Simulation summary

formula	case	method	remark	result
interstitial O near the a-Al2O3/a-InGa3Zn2O8 interface	2.2 Å into the amorphous InGa3Zn2O8 from interface 1, bonded to 1 Al + 1 In + 1 Zn at charge +2, bonded to 2 Al + 1 Ga + 1 Zn at charge -2	TASK	one site in one model; the glass itself may hold the carrier; includes a wider rearrangement of the stack; the defect moves or rebonds away from this site; not converged with the cell's size; the same calculation in HSE06 missed its lab check	transition level above valence band of amorphous InGa3Zn2O8 (+2/0) 0.54 eV
near-interface Ga_Hf in an a-HfO2/a-InGa3Zn2O8 stack	0.5 Å into the amorphous HfO2 from interface 1, at a site bonded to 6 O	TASK	one site in one model; one charge is only metastable; the glass itself may hold the carrier; not converged with the cell's size; the same calculation in HSE06 missed its lab check	transition level above valence band of amorphous InGa3Zn2O8 (0/-1) 0.28 eV